Calculations on a Zn atom (neighbours O at 1.88, 1.98 and 2.27 Å; nearest metal Zn at 2.66 Å; 2.97 Å from the defect) with the most spin in its sphere at an O vacancy holding one H (charge 0; as H on metal; the missing O was bonded to 1 Ga and 3 Zn; nearest metals Zn at 1.9 Å, Zn at 2.1 Å, Ga at 2.1 Å, Zn at 3.0 Å and Ga at 3.3 Å) in amorphous GaZnO_x (Ga/Zn = 1/1) with HSE06 on r2SCAN geometries (remark: a learned potential made the glass; the structure isn't a minimum in HSE06; it may ionize in a larger cell; this form is never the stable one in HSE06) yield a s-orbital spin population in the atom's PAW sphere of 0.135 electrons, an atomic p spin population (PAW sphere) of 0.057 electrons and a d spin density integrated over the atom's PAW sphere of -0.008 electrons.

Calculations on antipolar orthorhombic Pbca Hf0.5Zr0.5O2 with 1.56% uncompensated O vacancies on the O sites (clamped to the polar phase's (111) plane at -2% biaxial strain, in its own lowest orientation, one quasi-random Hf16Zr16O63 cell) with HSE06 on r2SCAN+rVV10 geometries (remark: not checked against measurements) yield a relative energy (polar Pca2_1 film = 0) of -17.6 meV per formula unit.

Calculations on TiB2 in P6/mmm (AlB2-type structure, in tension along [10-10], other stresses relaxed) with r2SCAN yield a relative change in volume ΔV/V0 under 15% tensile strain of 10.6 %, a relative change in volume ΔV/V0 under 16.2% tensile strain of 11.3 % and a relative change in volume ΔV/V0 under 17.5% tensile strain of 12.0 %.

Calculations on an O atom (bonded to 2 Ga and 1 Zn at 1.83 to 1.99 Å) in amorphous oxide with a metal composition of In:Ga:Zn = 1:2:1 (defect-free, quenched sample 6) with r2SCAN (remark: such values missed their lab check; a learned potential made the glass) yield a ¹⁷O NMR quadrupolar coupling parameter C_Q of -4.80 MHz and an asymmetry parameter η of the electric field gradient tensor of 0.84.

With r2SCAN, we obtain for the Sr_Hf defect in ZrHfO4 in Pc, No. 7 (net spin 2 μB at charge +2 and 1 μB at charge +1) (remark: the same atoms are lower as another defect; the host also self-traps holes; such energies were too low in their lab check) a vertical valence-band-to-defect transition energy, initial charge +2 of 1.06 eV.

Calculations on the reaction Si(OH)2F-OSiH3 + HF + CH3COOH (aq, Si-O cleavage, SiO2 cluster model) (3 further explicit waters, etchant at 1 mol/L, its parts already together, associative path) with PBE0-D3(BJ)/SMD//B3LYP-D4 (remark: this method missed its lab check) yield a relative Gibbs energy of the pre-reactive complex (25 °C, separated reactants as zero) of 8.1 kJ/mol.

Calculations on the Cu_Si defect in sinoite (Si2N2O) (net spin 2 μB at charge -1 and 1 μB at charge -2) with DD-r2SCAN + one-dimensional multiphonon theory with HSE06 coupling (remark: other routes probably dominate; depends on where the coupling is taken; such values missed their lab check badly, and real capture can be far faster) yield a direct nonradiative multiphonon hole capture cross section at room temperature, initial charge state -2 of 4.1e-24 cm².

Calculations on a knocked-on selenium atom in WSe2 (2H polytype, bonded to 3 W, 150-atom cell at 0 K, at r2SCAN+rVV10's lattice, kicked about 3° off [000-1], 128° from pointing at a bonded neighbour, on a line that passes 0.2 Å from the W atom 4.9 Å ahead, one trajectory after a recoil of 46.9 eV) with r2SCAN molecular dynamics yield a primary knock-on atom (PKA) kinetic energy Ek at a simulation time of 6.35 fs of 44.89 eV, a primary knock-on atom (PKA) kinetic energy Ek at a simulation time of 8.5 fs of 43.86 eV, a primary knock-on atom (PKA) kinetic energy Ek at a simulation time of 12.89 fs of 41.62 eV, a primary knock-on atom (PKA) kinetic energy Ek at a simulation time of 18.56 fs of 38.17 eV, a primary knock-on atom (PKA) kinetic energy Ek at a simulation time of 27.06 fs of 29.96 eV and a primary knock-on atom (PKA) kinetic energy Ek at a simulation time of 40.88 fs of 0.74 eV.

With G0W0@ωB97X-D3(BJ)//ωB97X-D3(BJ), we obtain for gaseous SnMe2F2 (name: difluorodimethyltin) (remark: not checked against measurements) a binding energy of the occupied level numbered 2 from the HOMO, degenerate sets counted once of 12.8 eV, a binding energy of the occupied level numbered 3 from the HOMO, degenerate sets counted once of 13.8 eV, a binding energy of the occupied level numbered 4 from the HOMO, degenerate sets counted once of 14.3 eV, a binding energy of the occupied level numbered 5 from the HOMO, degenerate sets counted once of 14.5 eV, a binding energy of the occupied level numbered 6 from the HOMO, degenerate sets counted once of 15.2 eV and a binding energy of the occupied level numbered 7 from the HOMO, degenerate sets counted once of 15.5 eV.

With binary-encounter-Bethe (BEB) theory on G0W0 levels//ωB97X-D3(BJ), we obtain for gaseous MgI(NH2) (name: amidoiodomagnesium) (remark: this method missed its lab check) a peak value of the total electron ionisation cross-section Q_ion of 11.5 Å².

Calculations on a single Mn adatom on Al(110) with RPBE (remark: the same calculation in r2SCAN+rVV10 missed its lab check on metal adatoms; the adatom is metastable, as it's lower once it enters or rearranges the surface) yield an adatom adsorption energy E_ads (gas-phase atom as zero, negative if bound) of -2.850 eV.

Calculations on C_O-Ca_Al in alpha-Al2O3 in R-3c, No. 167 (charge 0, spin 1/2, about C1 symmetry, nucleus: C with 1 O at 1.51 Å, 3 Al at 1.91 to 2.14 Å and 1 Ca at 2.31 Å, part of the defect and with the most spin) with PBEsol on HSE06 geometries (remark: this charge is never the stable one) yield an isotropic ¹³C hyperfine coupling constant of 42.2 MHz, a dipolar ¹³C hyperfine coupling constant T (A∥ = a_iso + 2T) of 61.5 MHz and an atomic spin population (Voronoi partitioning) of 0.584 electrons.

With rev-vdW-DF2 on r2SCAN+rVV10 geometries, we obtain for Sc adatom on free-standing 1L 1H-WS2 with one top-face S atom exchanged for O (remark: not checked against measurements) an energy barrier for penetration through the sheet from above, measured from the landing site of 4.47 eV and a crossing barrier from the lower face to the upper face, with the landed adatom as initial state of 3.22 eV.

Calculations on Br_S-doped wurtzite CdS (P63mc, 6.25% of S sites, 1.2×10²¹ cm⁻³) (periodic array of neutral dopants, at the undoped r2SCAN+rVV10 lattice, no spin-orbit coupling) with TASK on r2SCAN geometries (remark: not checked against measurements) yield a ΔEV on doping (host-core aligned) of -0.033 eV, a retained spectral weight at the valence band maximum (VBM) of 87 %, a Br contribution to the valence band maximum of 0.4 %, a doping-induced conduction band edge shift (aligned at the host cores) of -0.173 eV, a CBM spectral weight of 98 % and a proportion of the CBM wavefunction residing on Br of 1.6 %.

Calculations on the aqueous cleavage of the Si-N bond of SiCl(OH)2-NHSiH3 (a cluster model of nitride with leftover Cl) by HF with HCl (3 further explicit waters, etchant at 1 mol/L, its parts already together, associative path) with r2SCAN-D4/SMD//B3LYP-D4 (remark: this method missed its lab check; the change with temperature is unreliable; ωB97M-V's Si-N barriers are far below those from measured etch rates) yield a log10 of the Eyring rate constant per bond (s⁻¹) at 80 °C and 1 M preassociated etchant of 5.1.

With HSE06, we obtain for Al_Si-Sc_Si in 4H-SiC (4H polytype, charge -1, spin 1/2, on the hexagonal site of Si and the quasi-cubic site of Si, about Cs symmetry, nucleus: Si with 4 C at 1.85 to 1.91 Å, 3.36 Å from the atom with the most spin, mean of 2 alike) (remark: the isotropic part lacks core polarization) a ²⁹Si Fermi contact term of 1.35 MHz and a ²⁹Si anisotropic HFCC A_aniso (A∥ = A_iso + 2A_aniso) of -0.39 MHz.

With harmonic transition-state theory on r2SCAN+rVV10//rev-vdW-DF2, we obtain for the reaction AlH2(iPr-amd)* → AlH(iPr-amd)* + H* on Al/Cu-terminated θ-CuAl2(101) (iPr-amd: N,N'-diisopropylacetamidinate) (remark: the same calculation in rev-vdW-DF2 missed its lab check on barriers) a decadic logarithm of the forward rate coefficient in s⁻¹ at 200 °C of 10.7, a decadic logarithm of the forward rate coefficient in s⁻¹ at 300 °C of 11.2, a decadic logarithm of the forward rate coefficient in s⁻¹ at 400 °C of 11.5, a common logarithm of the rate constant of the back reaction in s⁻¹ per site, at 300 °C and unit coverages of 8.2 and a log10 of the reaction probability per incident gas molecule at 300 °C of 0.0.

Calculations on one HF molecule in normal-density amorphous SiO2 generated by bond switching with transition-state theory on r2SCAN on r2SCAN+rVV10 geometries (remark: not checked against measurements; the glass is a bond-switching model; may hold only below about 10^3 Pa; uncertain by an order of magnitude or more; a real film may be far more permeable) yield a base-10 logarithm of the dilute-gas permeability P in mol/(m s Pa) at 25 °C, median across 5 cells of -17.1.

With r2SCAN, we obtain for a Zn atom (bonded to 3 O at 1.87 to 1.97 Å) in amorphous InZnO_x (In/Zn = 2/1) (defect-free, quenched sample 6) (remark: such values missed their lab check; a learned potential made the glass) a ⁶⁷Zn NMR quadrupolar coupling parameter C_Q of 49.4 MHz and an asymmetry parameter η of the electric field gradient tensor of 0.21.

With r2SCAN, we obtain for interstitial vanadium diffusion in zinc blende BN (path: the lowest for long-range travel, charge +2) (remark: a change of spin could lower the barrier; a rival form or path lies close; a doubtful electronic state; not checked against measurements) an Em(ΔV/V0 = -1.5%, hydrostatic strain) of 2.111 eV, an Em(ΔV/V0 = +1.5%, hydrostatic strain) of 2.225 eV, an activation energy for migration in the most favorable orientation, (001) biaxial strain of +2% of 2.237 eV and a lowest migration barrier over all orientations with uniaxial stress along [110] giving -1% strain of 2.158 eV.

Calculations on SiCl2CH3* → SiClCH3* + Cl* on the Mo/Si-terminated (110) surface of tetragonal MoSi2 with r2SCAN+rVV10//rev-vdW-DF2 (remark: the same calculation in rev-vdW-DF2 missed its lab check) yield an Ea from the adsorbed reactant of 0.06 eV.

Calculations on the Sc_Y defect in bixbyite Y2O3 (in its lowest form at each charge) with HSE06 (remark: the supercell may bias an open shell's anisotropy; not checked against measurements) yield a biaxial strain coefficient of the defect formation energy ((001) plane, tensile positive), lowest value over all orientations, charge state +1, Fermi energy at the valence-band edge of 26 meV/%, an upper bound over defect orientations of the formation energy change per unit tensile biaxial strain in the (001) plane, charge +1, Fermi level at VBM of 95 meV/%, a lowest slope of formation energy vs. tensile strain among defect orientations, uniaxial stress along [110], charge +1, Fermi level at the valence band maximum of 4 meV/% and a max ∂E_form/∂ε for [110] uniaxial stress, tension positive, maximum taken over orientations, charge state q = +1, εF = VBM of 44 meV/%.

With r2SCAN, we obtain for the K_Ni defect in cubic AlNi in Pm-3m, No. 221 (rich limits set by the pure elements or spontaneous vacancies, ignoring other compounds) (remark: not checked against measurements; may not be converged with the cell's size) a solution energy of K under Ni-rich conditions, relative to bulk K of 7.05 eV and a solution energy of K under Al-rich conditions, relative to bulk K of 6.00 eV.

Calculations on an O atom (bonded to 2 In and 2 Ga; to 1 In and 2 Ga without the defect; 3.34 Å from the defect) at an O vacancy holding one H (charge +1; as H on metal; the missing O was bonded to 1 In and 2 Ga; nearest metals Ga at 1.8 Å, In at 1.9 Å, Ga at 2.8 Å, Ga at 3.3 Å and Ga at 3.4 Å) in amorphous oxide with a metal composition of In:Ga:Zn = 2:3:1 with LAK on r2SCAN geometries (remark: such values missed their lab check; a learned potential made the glass) yield a ¹⁷O NMR quadrupolar coupling parameter C_Q of -2.21 MHz.

Calculations on the C_Al defect in monoclinic Al7BN8 in Cm, No. 8 (an ordered alloy, on the 4b site with 4 N neighbours at a mean 1.90 Å) with DD-RSH-CAM yield a C–N nearest-neighbour bond length for charge -5 of 1.49 angstrom and a C off-site displacement, q = -5 of 1.77 angstrom.

With r2SCAN, we obtain for a free-standing 1.82 nm thick (111) film of OsAl in Pm-3m (21 atomic layers, both faces Al-terminated, 300 K, current along [1-21]) (remark: not checked against measurements) a Sharvin conductance per unit width of 18.5 G₀/nm, a ballistic conductance per unit area of 0.789 ×10¹⁵ S/m², a (G_bal/A)/(G_bal/A)_bulk of 0.578 and a σ/σ_bulk in the constant relaxation time approximation with τ = τ_bulk of 0.318.

Calculations on Al vacancy with added H near the amorphous Al2O3/amorphous InGaZnO4 interface (1.8 Å into the amorphous Al2O3 from interface 1) with r2SCAN (remark: one site in one model; includes a wider rearrangement of the stack; not checked against measurements) yield a passivation reaction energy at the midgap Fermi level of amorphous InGaZnO4, chemical potential set by H2 molecules (negative if exothermic) of -2.41 eV.

With ωB97M-V/C-PCM//B3LYP-D4, we obtain for the cleavage by HF2⁻ with NH4⁺ of the Si–O bond of Si(NH2)(OH)2–OSiH3, a silicon oxynitride cluster, in aqueous medium (3 further explicit waters, etchant at 1 mol/L, its parts already together, associative path) (remark: this method missed its lab check; the change with temperature is unreliable; probably overstates the barrier, as another protonated group would leave first; a lower path may exist) a log10 of the Eyring rate constant per bond (s⁻¹) at 80 °C and 1 M preassociated etchant of 3.8.

Calculations on the reaction HCOOH* → COOH* + H* on Ir(211) precovered with 1.6 acac per nm² (1.82 nm² cell, acac: acetylacetonate) with rev-vdW-DF2 (remark: the layer has a lower arrangement that the search missed; counts from the reactant's rearranged layer; the top may be too high, as its layer is in a higher form than the reactant's; the search may have missed a lower arrangement of the layer) yield a r(C···H) of the scissile bond in the transition structure of 1.20 angstrom, an absolute value of the transition-state imaginary frequency, frozen slab of 225 cm-1, a net adsorbate charge at the transition state from Bader analysis of -0.30 e and a zero-point energy correction to the forward activation energy of -0.09 eV.

With binary-encounter-Bethe (BEB) theory on G0W0 levels//ωB97X-D3(BJ), we obtain for gaseous ReO2(OH) (name: hydroxodioxorhenium) (remark: not checked against measurements) a ⟨σ_ion v⟩ for Maxwellian electrons at kT_e = 2 eV of 2.1e-16 m³/s, a ⟨σ_ion v⟩ for Maxwellian electrons at kT_e = 3 eV of 1.7e-15 m³/s, a ⟨σ_ion v⟩ for Maxwellian electrons at kT_e = 5 eV of 1.1e-14 m³/s and a ⟨σ_ion v⟩ for Maxwellian electrons at kT_e = 10 eV of 6.2e-14 m³/s.

Calculations on an O atom (neighbours Ga at 1.94 Å (which has 4 O), Zn at 2.00 Å (4 O), In at 2.17 Å (5 O), In at 2.25 Å (5 O); 1.8 Å from the defect) at an O vacancy (charge +2; the missing O was bonded to 2 In and 1 Ga; nearest metals Ga at 1.7 Å, In at 2.5 Å, In at 2.7 Å, Zn at 3.1 Å and In at 3.4 Å) in amorphous InGaZnO4 of low density (4.75 g/cm³) (1 eV broadening, energy scale calibrated to ZnO's measured peak) with r2SCAN with a full core hole (remark: not checked against measurements; a learned potential made the glass) yield an O K-edge absorption cross section at the 1st of 3 peaks of 1.08 Mb, an O K-edge XAS intensity at the top of peak 2 of 3 (as a cross section) of 0.86 Mb and an oxygen K-edge X-ray absorption cross section at peak 3 of 3 of 0.45 Mb.

With ωB97M-V/SMD//B3LYP-D4, we obtain for aqueous-phase Si–O bond scission by H3PO4 + H3O⁺ in the SiO2 model cluster Si(OH)2F-OSi(OH)3 (3 further explicit waters, etchant at 1 mol/L, its parts already together, associative path) (remark: this method missed its lab check) a Gibbs free energy of activation ΔG‡ at 25 °C for the greatest climb from the reactants or any previously reached minimum of 63.5 kJ/mol and a log10 of the Eyring rate constant per bond (s⁻¹) at 25 °C and 1 M preassociated etchant of 1.7.